Relaxed structures from a DFT study of an ordered monolayer of the alcohol C18H38O (R-OH → RO* + ½ H2, R = octadecyl) on bare Ta(110)

They can include metastable forms, forms that only their symmetry keeps from distorting, and reference structures, such as a clean host or a free molecule. Many lattices were held, and may come from another functional. Learned potentials proposed many of the starting structures, and made any amorphous part.

A slab (36 C, 74 H, 2 O and 20 Ta atoms), relaxed in rev-vdW-DF2 with the first 10 atoms held:
132
Lattice="-6.6556 2.6893 0 -0.9508 -5.3786 0 0 0 48" pbc="T T F"
Ta -2.852 -4.034 1
Ta -6.656 -1.345 1
Ta -3.803 -1.345 1
Ta -0.951 -1.345 1
Ta -4.754 1.345 1
Ta -4.754 -2.689 3.329
Ta -1.902 -2.689 3.329
Ta -5.705 0 3.329
Ta -2.852 0 3.329
Ta 0 0 3.329
Ta -2.852 -4.03 5.635
Ta -3.812 -1.351 5.632
Ta -0.943 -1.34 5.642
Ta -6.651 -1.343 5.68
Ta -4.761 1.339 5.68
Ta -0.996 -5.321 7.939
Ta -4.708 -2.731 7.932
Ta -1.948 -2.638 7.894
Ta -2.815 -0.06 7.862
Ta -5.71 -0.011 8.02
O -4.127 0.888 9.323
O -7.282 -0.891 9.359
C -3.871 0.648 10.729
C -0.777 -3.653 10.801
H -2.591 -2.495 10.938
H -4.194 -0.389 10.948
H -2.775 0.699 10.884
H -1.269 -4.62 11.021
H -1.124 -1.549 11.192
H -6.418 -0.99 11.237
H -5.656 1.696 11.21
H -5.128 -2.719 11.387
C -1.592 -2.526 11.417
C -4.612 1.658 11.574
C -1.715 -2.745 12.929
H -2.143 -3.751 13.114
C -4.601 1.339 13.065
H -3.584 -1.69 13.214
H -4.999 0.318 13.228
H -0.706 -2.763 13.385
H -3.564 1.325 13.45
H -6.459 2.367 13.435
H -2.149 -0.698 13.5
H -5.974 -2.023 13.718
C -2.571 -1.71 13.66
C -6.387 -3.041 13.86
C -2.674 -1.994 15.161
H -3.083 -3.014 15.308
C -5.526 2.033 15.351
H -4.547 -0.963 15.494
H -5.936 1.013 15.493
H -1.656 -2.017 15.598
H -1.697 -5.006 15.653
H -5.461 -3.365 15.791
H -3.117 0.024 15.806
C -3.532 -0.995 15.935
H -6.927 -1.325 15.972
C -7.342 -2.344 16.107
C -3.641 -1.311 17.429
C -7.463 -2.65 17.596
H -4.055 -2.331 17.556
H -0.276 -0.978 17.727
H -5.514 -0.277 17.754
H -2.68 -4.299 17.89
H -2.627 -1.342 17.873
H -6.455 -2.681 18.05
H -4.084 0.702 18.092
H -1.249 -3.32 18.232
C -4.505 -0.317 18.207
C -1.674 -4.337 18.352
C -4.632 -0.646 19.695
C -1.809 -4.662 19.836
H -5.052 -1.665 19.809
H -1.28 -0.302 19.949
H -6.505 0.394 20.005
H -3.679 -3.618 20.13
H -3.624 -0.685 20.152
H -7.459 -2.013 20.297
H -5.074 1.363 20.371
H -2.247 -2.653 20.503
C -5.501 0.345 20.47
C -2.678 -3.669 20.601
H -6.075 -1.017 22.049
C -5.647 0.001 21.953
C -2.829 -4.018 22.08
H -2.308 0.343 22.171
H -0.862 -1.644 22.26
H -4.697 -2.971 22.379
H -4.645 -0.051 22.42
H -1.828 -4.072 22.549
H -6.086 2.003 22.649
C -6.518 0.986 22.732
H -3.263 -2.016 22.774
C -3.699 -3.032 22.854
C -6.674 0.62 24.208
C -3.858 -3.403 24.327
H -7.103 -0.398 24.287
H -3.34 0.958 24.401
H -1.889 -1.024 24.522
H -5.725 -2.356 24.639
H -5.675 0.561 24.679
H -2.859 -3.468 24.799
H -0.456 -0.078 24.938
C -0.891 -1.095 24.998
C -4.729 -2.429 25.116
H -4.291 -1.413 25.056
H -1.491 -2.507 26.521
C -1.055 -1.49 26.466
C -4.891 -2.827 26.581
H -4.381 1.536 26.635
H -2.917 -0.437 26.796
H -6.748 -1.769 26.921
H -6.713 1.121 26.938
H -3.892 -2.91 27.05
H -1.478 0.486 27.241
C -1.923 -0.528 27.275
C -5.751 -1.862 27.394
H -5.305 -0.849 27.355
C -2.099 -0.957 28.732
H -2.549 -1.967 28.757
C -5.921 -2.287 28.853
H -5.419 2.081 28.883
H -3.96 0.12 29.099
H -1.123 -3.896 29.217
H -1.106 -1.059 29.205
H -4.926 -2.386 29.323
C -2.959 0.007 29.546
H -2.503 1.009 29.586
C -6.779 -1.321 29.666
H -6.319 -0.32 29.706
H -3.091 -0.341 30.582
H -6.913 -1.668 30.702

A slab (36 C, 74 H, 2 O and 20 Ta atoms), relaxed in rev-vdW-DF2 with the first 10 atoms held:
132
Lattice="6.6556 5.3786 0 -3.8032 2.6893 0 0 0 48" pbc="T T F"
Ta -1.902 1.345 1
Ta 0.951 1.345 1
Ta 0 4.034 1
Ta 2.852 4.034 1
Ta 1.902 6.723 1
Ta 0 0 3.329
Ta -0.951 2.689 3.329
Ta 1.902 2.689 3.329
Ta 0.951 5.379 3.329
Ta 3.803 5.379 3.329
Ta 2.851 4.035 5.621
Ta 1.901 6.725 5.625
Ta 0.939 1.351 5.652
Ta 0.004 4.037 5.661
Ta 4.755 6.72 5.663
Ta 1.897 2.727 7.866
Ta 6.618 5.366 7.878
Ta -0.927 2.687 7.995
Ta 0.958 5.4 7.956
Ta 3.791 5.371 7.956
O -0.555 4.476 9.337
O 4.202 7.078 9.313
H 2.543 3.254 10.597
C -0.881 4.904 10.687
C 3.915 7.172 10.73
H -3.073 2.831 10.912
H 3.058 6.504 10.936
H -1.702 4.268 11.06
H 1.161 5.376 11.121
H -0.647 1.942 11.18
C -1.548 1.462 11.613
C 0.306 4.891 11.633
H 5.287 5.75 11.603
H 0.609 3.854 11.864
H 3.543 4.02 12.648
C -0.044 5.655 12.913
C -1.784 1.972 13.035
H -2.027 3.051 12.984
H 2.819 2.565 13.343
H 0.311 2.192 13.542
H 3.973 6.864 13.462
H 1.991 6.009 13.551
C -0.614 1.791 14.002
C 1.047 5.618 13.981
H -0.428 0.715 14.183
H 1.255 4.567 14.263
H 4.281 4.781 14.944
H -1.074 3.578 15.117
C 4.487 3.731 15.23
C -0.872 2.51 15.327
H 3.537 3.342 15.649
H -1.805 2.115 15.776
H 1.198 2.787 15.91
H 2.709 6.786 15.899
C 1.76 6.393 16.315
C 0.254 2.413 16.355
H 0.438 1.352 16.615
H 1.968 5.343 16.602
H -0.252 4.265 17.347
H 4.983 5.557 17.272
C -0.064 3.208 17.621
C 5.186 4.506 17.56
H -1.018 2.839 18.049
H 4.232 4.118 17.969
H 3.404 7.553 18.248
H 1.974 3.532 18.279
C 1.019 3.155 18.696
C 2.449 7.166 18.655
H 2.649 6.116 18.946
H 1.209 2.102 18.982
H -0.987 0.956 19.603
H 0.458 5.015 19.647
C 0.652 3.964 19.939
C 5.867 5.284 19.895
H -0.307 3.586 20.347
H 4.91 4.898 20.298
H -2.575 2.952 20.597
H 2.671 4.315 20.636
C -3.534 2.566 20.997
C 1.711 3.932 21.038
H 1.907 2.882 21.333
H 3.32 6.896 21.292
H -0.327 1.735 21.937
H 1.118 5.792 21.974
C -0.123 0.687 22.233
C 1.318 4.744 22.272
H 5.575 5.677 22.635
H 0.359 4.357 22.672
H -1.915 3.749 22.941
H 3.328 5.117 22.985
C -2.872 3.357 23.339
C 2.369 4.725 23.381
H -2.668 2.309 23.635
H 2.573 3.678 23.679
H 0.316 2.522 24.274
H 1.75 6.581 24.31
C 0.527 1.476 24.572
C 1.96 5.535 24.611
H -0.428 1.079 24.97
H 1.004 5.138 25.006
H -1.273 4.562 25.29
H 3.96 5.936 25.335
C 1.576 1.467 25.683
C 3.006 5.528 25.726
H -2.011 3.111 25.978
H 3.223 4.483 26.02
H 0.933 3.311 26.618
H 2.357 7.37 26.664
C 1.154 2.267 26.916
C 2.579 6.325 26.958
H 0.201 1.858 27.305
H 1.625 5.912 27.343
H 3.145 2.691 27.654
H 4.565 6.756 27.705
C 2.194 2.268 28.036
C 3.616 6.322 28.081
H -1.38 3.914 28.328
H 3.853 5.277 28.359
H 0.071 0.064 29.039
H 1.51 4.094 28.969
C 1.749 3.057 29.269
C 3.166 7.09 29.323
H 0.804 2.626 29.65
H 2.221 6.651 29.697
H 3.74 3.513 30.036
H -1.503 2.161 30.103
C 2.792 3.07 30.386
C 4.205 7.088 30.443
H -0.79 4.737 30.735
H 4.429 6.062 30.776
H -2.795 2.28 31.32
H 2.451 3.655 31.254

A slab (36 C, 74 H, 2 O and 20 Ta atoms), relaxed in rev-vdW-DF2 with the first 10 atoms held:
132
Lattice="-6.6556 2.6893 0 -0.9508 -5.3786 0 0 0 48" pbc="T T F"
Ta -2.852 -4.034 1
Ta -6.656 -1.345 1
Ta -3.803 -1.345 1
Ta -0.951 -1.345 1
Ta -4.754 1.345 1
Ta -4.754 -2.689 3.329
Ta -1.902 -2.689 3.329
Ta -5.705 0 3.329
Ta -2.852 0 3.329
Ta 0 0 3.329
Ta -2.862 -4.033 5.647
Ta -0.962 -1.34 5.635
Ta -4.761 1.345 5.646
Ta -6.658 -1.336 5.672
Ta -3.807 -1.34 5.679
Ta -4.697 -2.718 7.939
Ta -1.916 -2.669 7.894
Ta -2.877 0.026 7.935
Ta -0.021 -0.025 7.896
Ta -5.74 0.055 7.988
O -7.208 -1.088 9.272
O -4.3 -0.922 9.361
H -1.312 -5.097 10.679
C -7.37 -1.471 10.665
H -4.904 1.197 10.679
C -3.911 -0.699 10.76
H -2.827 -0.466 10.758
H -2.458 -3.02 11.077
H -6.369 -1.712 11.065
H -0.95 -2.101 11.19
H -4.046 -1.659 11.287
C -1.416 -3.073 11.443
C -4.694 0.417 11.439
H -5.665 0.031 11.771
H -4.289 -3.506 12.306
C -3.978 1.039 12.649
C -1.38 -3.295 12.956
H -3.296 0.31 13.122
H -1.974 -4.189 13.226
H -5.791 2.091 13.202
H -1.355 -1.18 13.35
H -6.998 -0.819 13.279
H -2.96 -1.908 13.442
C -1.901 -2.074 13.71
C -4.976 1.533 13.703
H -5.457 0.649 14.166
H -4.998 -2.007 14.364
C -5.327 -2.97 14.803
H -4.417 -3.452 15.207
C -1.775 -2.146 15.228
H -7.246 -2.29 15.541
H -0.714 -2.295 15.506
H -1.782 -0.004 15.494
H -2.318 -3.032 15.611
H -3.375 -0.751 15.635
C -2.31 -0.886 15.905
C -6.302 -2.696 15.951
H -5.617 1.72 16.433
H -5.527 -0.763 16.535
C -5.76 -1.738 17.011
H -4.799 -2.125 17.4
C -2.171 -0.889 17.424
H -3.188 -4.119 17.658
H -1.104 -0.995 17.698
H -1.034 -3.837 17.789
H -2.68 -1.78 17.841
H -3.81 0.471 17.801
C -2.743 0.368 18.077
C -6.719 -1.508 18.18
H -6.929 -2.478 18.674
H -5.985 0.451 18.724
C -6.196 -0.517 19.22
H -5.227 -0.878 19.614
C -2.605 0.378 19.597
H -3.646 -2.853 19.832
H -1.537 0.285 19.87
H -1.477 -2.624 19.99
H -3.102 -0.519 20.016
H -4.259 1.72 19.977
C -4.142 -3.751 20.25
C -7.159 -0.282 20.385
H -0.704 -3.936 20.892
H -6.439 1.69 20.903
C -6.643 0.727 21.412
C -4.002 -3.742 21.771
H -5.672 0.379 21.81
H -2.933 -3.833 22.042
H -4.097 -1.595 22.005
H -5.659 -2.406 22.158
H -1.926 -1.378 22.174
H -3.545 0.738 22.189
C -4.589 -2.494 22.427
C -0.952 -1.719 22.573
H -1.19 -5.119 23.074
H -1.15 -2.68 23.088
C -0.438 -0.701 23.59
C -4.442 -2.482 23.947
H -6.12 1.647 23.989
H -3.372 -2.571 24.213
H -4.542 -0.335 24.18
H -6.1 -1.15 24.342
H -4.932 -3.382 24.369
H -2.375 -0.115 24.356
C -5.029 -1.235 24.605
C -1.4 -0.454 24.753
H -1.642 -3.85 25.242
H -1.594 -1.412 25.273
C -1.831 -4.81 25.762
H -7.506 -2.456 26.148
C -4.875 -1.222 26.125
H -3.803 -1.305 26.386
H -4.984 0.925 26.364
H -5.357 -2.125 26.548
H -6.538 0.102 26.523
H -3.757 -4.226 26.561
C -5.466 0.022 26.787
C -2.774 -4.562 26.94
H -2.073 -2.577 27.404
H -2.007 -0.14 27.468
C -2.233 -3.536 27.933
H -1.237 -3.864 28.279
C -5.311 0.036 28.308
H -4.238 -0.014 28.564
H -5.506 2.193 28.555
H -5.764 -0.88 28.731
H -4.133 -2.947 28.832
H -0.372 -1.386 28.772
C -5.942 1.265 28.96
C -3.138 -3.305 29.141
H -3.28 -4.236 29.715
H -2.712 -2.555 29.827
H -5.788 1.274 30.051

A slab (18 C, 37 H, 1 O and 12 Ta atoms), relaxed in rev-vdW-DF2 with the first 6 atoms held:
68
Lattice="4.754 2.6893 0 -3.8032 2.6893 0 0 0 48" pbc="T T F"
Ta -1.902 1.345 1
Ta 0.951 1.345 1
Ta 0 4.034 1
Ta 0 0 3.329
Ta -0.951 2.689 3.329
Ta 1.902 2.689 3.329
Ta 0.925 1.351 5.64
Ta -0.017 4.054 5.642
Ta 2.828 4.05 5.675
Ta -0.978 2.738 7.936
Ta 1.845 2.681 7.942
Ta 4.713 2.713 7.903
O -2.394 1.7 9.274
C -2.282 1.708 10.729
H 1.221 2.666 10.848
H -1.308 1.24 10.971
H -2.249 2.767 11.05
H 0.376 4.172 11.22
C 1.331 3.635 11.381
H 0.342 1.597 12.892
C 1.575 3.372 12.867
H 2.546 2.85 12.99
H -0.5 3.06 13.423
H 1.672 4.327 13.422
C 0.467 2.52 13.494
H -0.521 0.374 14.928
C 0.738 2.136 14.948
H 1.703 1.594 15.007
H -1.324 1.825 15.539
C -0.364 1.271 15.562
H 0.87 3.053 15.557
C -0.065 0.826 16.994
H -2.912 2.955 17.01
H -0.396 4.46 16.957
H 0.101 1.718 17.63
C 3.586 2.652 17.606
H 2.633 3.219 17.607
H -1.192 3.124 18.977
H 1.045 4.3 19.022
C 0.093 4.867 19.025
H 1.842 1.878 19.641
C -1.01 3.999 19.632
H 4.074 3.056 19.676
H -1.975 1.767 20.998
H 0.257 2.948 21.038
C -0.695 3.514 21.047
C -1.795 2.642 21.653
H -2.747 3.208 21.663
H -0.516 4.388 21.703
H 1.998 3.101 23.031
H -0.524 1.595 23.058
C -1.477 2.16 23.068
H -1.296 3.036 23.72
C 2.178 3.98 23.68
H 1.226 4.546 23.688
H 1.223 1.758 25.09
H 3.449 2.94 25.089
C 2.499 3.509 25.098
H -2.067 1.701 25.74
C 1.399 2.651 25.723
H 0.446 3.214 25.715
H 0.423 0.441 27.162
H 2.663 1.644 27.158
C 1.71 2.205 27.152
C 0.603 1.348 27.764
H -0.348 1.902 27.812
H 1.881 3.097 27.782
H 0.856 1.027 28.786

A slab (18 C, 37 H, 1 O and 12 Ta atoms), relaxed in rev-vdW-DF2 with the first 6 atoms held:
68
Lattice="4.754 2.6893 0 -3.8032 2.6893 0 0 0 48" pbc="T T F"
Ta -1.902 1.345 1
Ta 0.951 1.345 1
Ta 0 4.034 1
Ta 0 0 3.329
Ta -0.951 2.689 3.329
Ta 1.902 2.689 3.329
Ta 0.966 1.325 5.642
Ta 0.024 4.028 5.641
Ta -1.879 1.33 5.676
Ta 1.923 2.643 7.937
Ta -3.767 2.667 7.903
Ta -0.898 2.699 7.945
O 3.344 3.679 9.277
C 3.233 3.67 10.732
H -0.248 2.693 10.869
H 2.269 4.157 10.976
H 3.179 2.611 11.052
H 0.58 1.171 11.208
C -0.366 1.717 11.387
C -0.592 1.956 12.879
H 0.644 3.727 12.915
H -1.561 2.476 13.023
H -0.683 0.992 13.419
H 1.488 2.258 13.42
C 0.523 2.797 13.506
C 0.267 3.165 14.967
H -0.7 3.702 15.041
H 1.515 4.933 14.952
H 2.333 3.481 15.538
H 0.142 2.243 15.568
C 1.371 4.029 15.578
H 1.405 0.832 16.988
C 1.085 4.457 17.018
H 3.93 2.322 17.05
H -1.608 2.071 17.614
C -2.564 2.632 17.628
H 0.932 3.557 17.646
H 2.216 2.147 19.022
H -0.017 0.961 19.067
C -2.866 3.087 19.056
C 2.042 1.262 19.667
H -3.036 2.2 19.697
H -0.808 3.386 19.661
C 1.735 1.726 21.091
H 0.781 2.289 21.096
H 3.013 3.476 21.055
C 2.838 2.592 21.701
H -2.24 3.531 21.736
H -0.012 4.717 21.701
H -0.951 2.122 23.094
C 2.526 3.06 23.123
H 1.573 3.625 23.124
H -0.172 0.672 23.735
C -1.126 1.236 23.737
H 2.35 2.177 23.769
C -1.439 1.697 25.161
H -2.393 2.261 25.163
H -0.173 3.456 25.151
H 0.618 2.001 25.764
C -0.339 2.559 25.781
H 3.138 3.5 25.8
C -0.642 2.999 27.215
H -1.6 3.551 27.231
H 0.63 4.774 27.221
H -0.8 2.103 27.844
C 0.463 3.864 27.822
H 1.42 3.318 27.86
H 0.215 4.18 28.847

A slab (18 C, 37 H, 1 O and 12 Ta atoms), relaxed in rev-vdW-DF2 with the first 6 atoms held:
68
Lattice="4.754 2.6893 0 -3.8032 2.6893 0 0 0 48" pbc="T T F"
Ta -1.902 1.345 1
Ta 0.951 1.345 1
Ta 0 4.034 1
Ta 0 0 3.329
Ta -0.951 2.689 3.329
Ta 1.902 2.689 3.329
Ta 0.969 1.325 5.638
Ta 0.024 4.024 5.642
Ta -1.877 1.33 5.677
Ta 1.918 2.635 7.941
Ta -3.764 2.669 7.889
Ta -0.888 2.696 7.95
O 3.338 3.672 9.274
C 3.481 3.497 10.715
H -0.116 2.595 10.84
H 4.297 2.761 10.872
H 2.544 3.042 11.09
H -1.815 2.817 11.283
C -0.957 2.126 11.394
C -0.573 1.966 12.865
H 0.673 3.731 12.891
H 0.259 1.24 12.95
H -1.416 1.533 13.44
H -0.985 4.017 13.434
C -0.147 3.294 13.496
C 0.312 3.167 14.948
H 1.547 4.944 14.935
H 1.151 2.444 15.003
H 3.709 2.524 15.53
H -0.502 2.728 15.558
C 0.75 4.496 15.562
H -2.278 3.468 16.968
H 2.101 3.656 17.029
C 1.254 4.37 17
H -0.106 1.033 17.595
C -3.059 3.012 17.609
H 0.462 3.92 17.631
H 2.495 1.984 18.999
H -1.677 2.173 19.048
C -2.528 2.883 19.036
C 1.72 1.525 19.644
H 0.868 2.234 19.639
H -3.306 2.427 19.678
H 3.481 3.181 21.036
C 2.259 1.392 21.068
H -0.693 3.372 21.074
H 1.484 0.933 21.713
C 2.704 2.721 21.679
H 1.853 3.431 21.673
H -0.291 1.685 23.086
C 3.24 2.585 23.104
H 0.288 4.566 23.11
C -1.073 1.223 23.722
H -1.924 1.933 23.712
H 2.463 2.123 23.745
H 0.301 0.371 25.161
C -0.549 1.082 25.151
H 0.683 2.865 25.154
C -0.11 2.406 25.778
H -0.957 3.12 25.758
H 3.422 3.308 25.782
H 1.242 1.547 27.23
C 0.397 2.261 27.214
H 1.635 4.061 27.239
H -0.396 1.805 27.835
C 0.833 3.59 27.832
H -0.007 4.304 27.872
H 1.208 3.457 28.859

A slab (36 C, 74 H, 2 O and 28 Ta atoms), relaxed in rev-vdW-DF2 with the first 14 atoms held:
140
Lattice="-9.5081 2.6893 0 -0.9508 -5.3786 0 0 0 48" pbc="T T F"
Ta -2.852 -4.034 1
Ta -9.508 -1.345 1
Ta -6.656 -1.345 1
Ta -3.803 -1.345 1
Ta -0.951 -1.345 1
Ta -7.606 1.345 1
Ta -4.754 1.345 1
Ta -7.606 -2.689 3.329
Ta -4.754 -2.689 3.329
Ta -1.902 -2.689 3.329
Ta -8.557 0 3.329
Ta -5.705 0 3.329
Ta -2.852 0 3.329
Ta 0 0 3.329
Ta -2.855 -4.026 5.648
Ta -3.797 -1.354 5.648
Ta -0.941 -1.33 5.637
Ta -7.602 1.348 5.648
Ta -4.763 1.323 5.639
Ta -6.664 -1.351 5.694
Ta -9.499 -1.337 5.68
Ta -0.955 -5.353 7.93
Ta -4.71 -2.751 7.892
Ta -1.939 -2.631 7.904
Ta -2.848 -0.002 7.857
Ta -8.568 0.111 7.949
Ta -7.572 -2.791 7.97
Ta -5.709 -0.021 7.953
O -6.125 -1.749 9.314
O -10.001 -0.985 9.275
H -3.939 -1.269 10.618
C -10.018 -1.031 10.74
H -8.312 0.252 10.729
C -5.976 -1.869 10.772
H -5.808 -2.941 10.985
H -9.538 -1.986 11.028
H -5.04 0.046 11.032
H -1.569 -3.748 11.059
H -0.31 -1.606 11.105
H -6.936 -1.564 11.229
C -4.816 -1.018 11.248
C -9.258 0.152 11.307
H -2.367 -0.657 12.347
H -6.957 0.904 12.478
C -4.428 -1.183 12.718
C -8.904 0.038 12.79
H -3.393 0.715 12.764
H -4.218 -2.249 12.935
H -8.53 -0.982 13.01
C -3.183 -0.342 13.027
H -8.189 2.076 12.951
C -7.819 1.053 13.16
H -5.261 -0.889 13.387
H -9.801 0.179 13.423
H -0.641 0.124 14.027
H -6.259 -3.78 14.148
H -2.628 -3.876 14.414
C -2.692 -0.408 14.473
H -7.337 -2.45 14.582
C -7.329 0.979 14.603
C -2.401 -4.921 14.708
H -2.466 -1.458 14.743
C -7.072 -3.493 14.846
H -7.055 -0.066 14.848
H -3.501 -0.087 15.159
H -8.149 1.248 15.297
H -9.354 -1.697 15.688
H -4.51 -2.974 15.798
C -1.891 -4.939 16.149
H -0.894 -3.019 16.078
H -5.556 -1.61 16.206
C -6.546 -3.533 16.278
C -10.165 -1.372 16.37
H -0.706 -0.603 16.443
C -5.314 -2.654 16.49
H -5.351 0.799 16.551
H -2.701 -4.612 16.831
H -7.348 -3.222 16.976
H -7.61 -0.828 17.354
H -2.752 -2.125 17.451
C -9.653 -1.389 17.812
H -8.661 0.534 17.751
C -4.792 -2.678 17.925
H -3.796 -0.758 17.851
C -8.422 -0.51 18.037
H -9.417 -2.432 18.104
C -3.558 -1.802 18.139
H -4.553 -3.722 18.211
H -0.957 -3.756 18.494
H -5.596 -2.357 18.615
H -5.867 0.03 19.021
H -1 -1.269 19.114
H -6.919 1.392 19.417
C -7.909 -0.532 19.479
H -2.048 0.097 19.509
C -3.042 -1.825 19.577
C -6.679 0.348 19.704
H -7.67 -1.576 19.766
C -1.811 -0.947 19.797
H -2.804 -2.868 19.864
H -8.72 -0.214 20.163
H -3.851 -1.504 20.262
H -4.123 0.884 20.689
H -8.766 2.273 20.787
H -6.124 -3.131 21.079
C -6.167 0.326 21.145
H -1.258 -4.428 21.172
C -1.303 -0.969 21.239
H -5.93 -0.718 21.433
C -4.936 1.205 21.37
H -1.068 -2.013 21.527
C -0.072 -0.092 21.465
H -6.977 0.646 21.828
H -2.115 -0.648 21.919
H -3.335 -3.623 22.365
H -7.981 -2.245 22.464
H -4.395 -2.265 22.75
H -9.035 -0.876 22.826
C -4.427 1.186 22.812
C -10.027 -2.797 22.909
C -4.153 -3.307 23.042
C -8.8 -1.915 23.134
H -4.185 0.144 23.1
H -8.838 1.54 23.203
H -6.192 -3.876 23.492
H -1.334 -5.164 23.586
H -1.598 -2.718 24.057
H -6.244 -1.336 24.137
C -3.652 -3.323 24.487
H -2.678 -1.372 24.475
H -7.308 0.029 24.533
C -8.303 -1.911 24.58
C -2.437 -2.422 24.708
H -3.403 -4.362 24.773
C -7.078 -1.02 24.785
H -8.065 -2.947 24.886
H -4.473 -3.013 25.159
H -9.121 -1.579 25.244
H -2.085 -2.461 25.751
H -6.724 -1.043 25.827

A slab (36 C, 74 H, 2 O and 28 Ta atoms), relaxed in rev-vdW-DF2 with the first 14 atoms held:
140
Lattice="0 8.0679 0 -6.6556 2.6893 0 0 0 48" pbc="T T F"
Ta -1.902 1.345 1
Ta -5.705 4.034 1
Ta -2.852 4.034 1
Ta 0 4.034 1
Ta -3.803 6.723 1
Ta -0.951 6.723 1
Ta -4.754 9.412 1
Ta 0 0 3.329
Ta -3.803 2.689 3.329
Ta -0.951 2.689 3.329
Ta -4.754 5.379 3.329
Ta -1.902 5.379 3.329
Ta -5.705 8.068 3.329
Ta -2.852 8.068 3.329
Ta -5.707 4.031 5.631
Ta -2.848 4.022 5.649
Ta -1.903 1.359 5.652
Ta -6.653 6.722 5.67
Ta -3.796 6.718 5.654
Ta -0.954 6.731 5.655
Ta -4.758 9.415 5.668
Ta -0.036 0.046 7.915
Ta -4.717 5.325 7.893
Ta -1.936 5.383 7.854
Ta -2.808 8.072 7.853
Ta -3.818 2.69 7.978
Ta -0.933 2.704 7.99
Ta -5.71 8.064 8.014
O -5.344 9.808 9.341
O -6.054 6.31 9.353
H -3.899 5.565 10.574
C -5.943 6.134 10.802
H -3.325 9.34 10.801
C -5.382 9.906 10.799
H -3.59 3.003 10.982
H -6.346 5.129 11.033
H -4.121 7.265 10.95
H -6.035 2.695 11.054
C -4.489 6.256 11.215
H -5.859 8.988 11.188
C -3.97 2.015 11.315
H -6.595 6.89 11.281
H -2.13 5.412 12.23
H -1.719 1.336 12.518
C -4.174 5.95 12.677
H -2.342 7.105 12.677
C -3.785 1.859 12.821
H -1.974 3.036 12.914
H -4.509 4.925 12.929
C -2.667 6.077 12.937
H -4.148 8.932 13.144
C -2.305 2.011 13.175
H -4.39 2.603 13.377
H -4.731 6.63 13.352
H -0.196 5.225 13.876
H -6.564 3.866 14.177
H -0.411 6.923 14.322
C -2.237 5.756 14.367
C -1.95 1.714 14.627
H -0.122 2.871 14.627
H -2.553 4.727 14.628
C -0.728 5.893 14.585
C -0.449 1.843 14.88
H -2.285 8.76 14.89
H -2.771 6.422 15.073
H -2.503 2.398 15.302
H -4.891 7.744 15.53
H -4.645 3.673 15.817
C -0.283 5.572 16.013
H -5.116 9.436 15.989
C -5.431 8.404 16.24
C -0.028 1.514 16.308
H -0.597 4.543 16.274
H -4.859 5.365 16.275
C -5.178 4.335 16.529
H -0.351 0.485 16.562
H -0.821 6.235 16.72
H -0.563 2.179 17.015
H -2.947 7.564 17.199
H -2.696 3.488 17.46
C -4.999 8.071 17.669
H -3.18 9.25 17.67
H -2.922 5.177 17.923
H -5.312 7.038 17.918
C -3.495 8.215 17.909
C -4.74 4.002 17.953
H -5.055 2.971 18.204
C -3.235 4.145 18.173
H -5.545 8.725 18.377
H -5.277 4.661 18.665
H -1.017 7.367 18.869
H -0.75 3.302 19.12
H -1.253 0.985 19.337
C -3.069 7.873 19.338
C -2.8 3.808 19.598
H -0.987 4.99 19.582
H -3.381 6.838 19.579
C -1.565 8.019 19.579
H -3.111 2.774 19.843
C -1.298 3.956 19.828
H -3.618 8.523 20.049
H -3.345 4.46 20.31
H -5.739 9.873 20.539
H -5.472 5.813 20.795
H -5.983 3.492 21.001
C -1.137 7.681 21.008
H -5.72 7.501 21.249
C -6.29 10.525 21.247
C -0.871 3.621 21.257
H -1.445 6.645 21.251
H -1.179 2.585 21.498
C -6.026 6.466 21.498
H -1.689 8.33 21.717
H -1.425 4.269 21.964
H -3.805 1.629 22.216
H -3.549 5.642 22.471
H -4.052 3.316 22.674
C -5.862 10.194 22.677
C -4.361 2.282 22.919
C -5.604 6.141 22.93
H -3.797 7.331 22.92
H -6.168 9.159 22.922
H -5.911 5.106 23.177
C -4.104 6.297 23.172
H -6.414 2.776 23.384
H -6.158 6.793 23.634
H -1.861 1.472 23.909
H -1.598 5.518 24.143
C -3.942 1.952 24.353
H -2.122 3.156 24.405
C -2.442 2.118 24.59
C -3.68 5.973 24.604
H -4.246 8.984 24.591
H -1.873 7.194 24.663
H -3.978 4.935 24.844
C -2.18 6.15 24.835
H -4.505 2.598 25.052
H -4.244 6.618 25.305
H -2.159 1.857 25.622
H -1.889 5.878 25.862
